{"formula": "hydroxylated α-cristobalite SiO₂(101) with 4.9 single silanols per nm²", "case": "etch step (*O)3SiH + H2O(g) → (*O)2SiH(OH) + *OH (H2O breaking the Si-O back bond), 1.63 nm² surface cell", "xc": "r²SCAN+rVV10", "length of the Si–O bond formed in the reaction, in the product geometry [Å]": 1.64, "length of the O–H bond formed in the reaction, in the product geometry [Å]": 0.97}